At the rev-vdW-DF2 level, the band of the bend of OH bonded to Si (mixed with the Si-O stretch of OH bonded to Si; motion of the slab's own bonds; the higher in wavenumber of 2 such; one mode per cell) at the reacting site after the step O-H* + O-SiMe2(NMe2)* → (O)2SiMe2* + HNMe2 (earlier: SiMe2(NMe2)2 binds at O-H and loses NMe2 as HNMe2) on amorphous SiO2 with 4.1 OH per nm² (1.5 nm² cell) (remark: such values missed their lab check in r2SCAN+rVV10; one small patch, and a learned potential made the glass; the product may have lower forms) shows a ν̃_harm of 1037 1/cm.

At the rev-vdW-DF2 level, the band of the antisymmetric Si-N stretch of NH bonded to two Si (mixed with the Si-O stretch of OH bonded to Si; 2 modes per cell) on NH2/OH/NH-terminated amorphous Si2N2O (1.7, 3.4 and 3.4 groups/nm², respectively) (1.2 nm² cell) (remark: such values missed their lab check in r2SCAN+rVV10; one small patch, and a learned potential made the glass) shows a harmonic vibrational frequency (intensity-weighted average) of 891 1/cm.

According to HSE06 at r2SCAN's lattice, C on Si's site next to C on Si's site in β-Si3N4 [P63/m] (charge -2, Cs symmetry, local vibrational mode: the 3rd highest of 3 found about its light atoms, in a phonon gap) (remark: its lab check passed, but had no case like this; further local modes may be missing; may lie within the host's longitudinal optical band) has a harmonic vibrational frequency (84-site supercell, single k-point) of 769 1/cm.

According to r²SCAN, a Nb–H defect pair (Nb_Hf–H_i) in baddeleyite-type hafnium oxide (charge 0, C1 symmetry, local vibrational mode: the 2nd highest of 3) has a ν_harm of 1238 1/cm and a harmonic frequency with the defect's H replaced by D of 901 1/cm.

At the RPBE at r2SCAN's lattice level, B on Si's site next to interstitial H in 4H-SiC [P63mc] (4H polytype, charge 0, C3v symmetry, local vibrational mode: the highest of 3, mainly a stretch of C-H) shows a harmonic vibrational frequency (96-site supercell, single k-point) of 3025 1/cm.

According to r2SCAN+rVV10, a gain peak (mostly the C-H stretch of CH bonded to two C) in the infrared difference spectrum (after less before, reacting groups only, field normal to the surface, 20 cm-1 line width) of the step O-H* + Hf(MeCp)2Me(OMe) → O-Hf(MeCp)2(OMe)* + CH4 on OH-terminated α-Al2O3(0001) with 15.3 bridging OH nm⁻² (1.4 nm² cell) (remark: such values missed their lab check in r2SCAN+rVV10; the product may have lower forms) has a ν̃_harm of 3180 1/cm.

According to r2SCAN+rVV10, the band of the umbrella of CH3 bonded to Ge (one mode per cell) at the reacting site after the step SiH3CH3(g) → SiH3* + CH3* (at neighbouring atoms of two dimers in one row (bare Ge and bare Ge)) on Si(001)-(2×1):H surface (termination intact outside the sites involved) (2.4 nm² cell) (remark: the product may have lower forms) has a ν̃_harm of 1229 1/cm and a harmonic vibrational frequency upon H-to-D isotopic substitution of 949 1/cm.

At the ωB97X-D3(BJ) level, gaseous PtOF⁺ (triplet, cation of: fluorooxoplatinum) shows a harmonic wavenumber of normal mode 1 of 3 in order of increasing frequency of 105 1/cm, a harmonic wavenumber of normal mode 2 of 3 in order of increasing frequency of 729 1/cm and a harmonic wavenumber of normal mode 3 of 3 in order of increasing frequency of 954 1/cm.